Calculated properties

Q: What does DFT (r2SCAN) give for a (10-12)-oriented surface of beryl (Be3Al2Si6O18)?
A: The ionisation energy is 7.70 eV.

Q: What does the RPA on formation and cohesion (on r2SCAN's orbitals) give for Cd1 H2 I1 N1 (space group Pmma, orthorhombic)?
A: The RPA formation energy is -0.37 eV/atom and the atomisation energy per atom within the random phase approximation (RPA) is 2.70 eV/atom.

Q: What does DFT (r2SCAN) give for S1 Zn1 Zr3 (131) (space group Cmcm, orthorhombic)?
A: The γ_surf is 1.52 J m-2.

Q: What does r2SCAN+rVV10 give for Bi2 O10 Se3 (310) (space group C2/c, monoclinic)?
A: The ionisation energy is 6.75 eV.

Q: What does DFT (PBEsol) give for Mn2Fe3Al (space group P2/m)?
A: The enthalpy of formation is -0.04 eV/atom.

Task: estimate the DFT (r2SCAN) result for Co4 Fe3 Ga1 (space group Im-3m, cubic).
Answer: total magnetic moment per atom 1.86 Bohr magnetons per atom

Task: estimate the DFT (r2SCAN) result for beta-Ta2N.
Answer: tensile strain at maximum stress 40 % and ideal strength under tension parallel to c 54.0 GPa

Task: estimate the r2SCAN+rVV10 result for Mn1 Si1 Te4 Tl2 (space group I-42m, tetragonal).
Answer: volume per atom 31.0 Å³ per atom

Q: What does hybrid DFT (HSE06) give for Ca1 Li1 Sb1 (space group Pnma, orthorhombic)?
A: The calculated electronic band gap is 1.22 eV.

Q: What does HSE06, on optB86b-vdW's cells give for Bi1 Ge1 Te3 (space group R-3, rhombohedral)?
A: The ΔE_g (HSE06) at 1% in-plane tensile strain is -86 meV.

Q: What does DFT (r2SCAN) give for NaC6H3O4N2·2H2O (space group P-1, triclinic)?
A: The enthalpy of formation is -0.72 eV/atom.

Q: What does r2SCAN+U give for NiS3O9 (space group Cc)?
A: The volume per atom is 13.9 Å³ per atom.

Task: estimate the DFT (r2SCAN) result for Al1 Ge1 Li1 S4 (space group I-4, tetragonal).
Answer: volumetric mass density 2.59 g/cm3, energy above the convex hull of competing phases 17 meV per atom and E_coh per atom 3.98 eV/atom

Q: What does r2SCAN+rVV10 give for Au1 P1 Sr1 (10-12) (space group P63/mmc, hexagonal)?
A: The work function φ is 3.11 eV.

Task: estimate the DFT (r2SCAN) result for Sc5Te2 (space group Cmcm).
Answer: calculated electronic band gap 0.00 eV

Task: estimate the hybrid DFT (HSE06) result for HfWO4 (space group C2/m).
Answer: calculated electronic band gap 0.93 eV

Task: estimate the DFT (r2SCAN) result for Au1 Cs1 Te1 (space group Pmma, orthorhombic).
Answer: optical dielectric constant calculated with r2SCAN 5.55

Q: What does r2SCAN+U give for Fe4 K1 O12 Si3 (space group P1, triclinic)?
A: The highest magnetic moment on any atom is 3.89 Bohr magnetons, the net magnetization is 0.05 T and the energy by which FM order is favored over the best competing order is -61 meV per magnetic atom.

Task: estimate the hybrid DFT (HSE06) result for I1 La1 Ni1 O6 (space group P312, trigonal).
Answer: calculated minimum direct band gap 3.97 eV

Q: What does hybrid DFT (HSE06) give for Hg3Al2Se6 (space group R3)?
A: The calculated minimum direct band gap is 1.44 eV and the calculated SOC-corrected band gap is 1.31 eV.

Task: estimate the r2SCAN+rVV10 result for Bi1 Ca3 P1 (110) (space group Pm-3m, cubic) (remark: may be polar).
Answer: γ_surf 1.28 J m-2

Q: What does r2SCAN+rVV10 give for KAg2Cl3 (space group Immm)?
A: The volumetric mass density is 4.10 g/cm3, the energy above the convex hull of competing phases is 29 meV per atom and the E_coh per atom is 3.05 eV/atom.

Task: estimate the r2SCAN+U, by a search for non-collinear orders result for wolframite-type MnMoO4.
Answer: net magnetic moment (non-collinear calculation) 0.00 μB per formula unit

Task: estimate the DFT (r2SCAN) result for Hf3 Te4 (10-10) (space group P63/m, hexagonal).
Answer: γ_surf 0.56 J m-2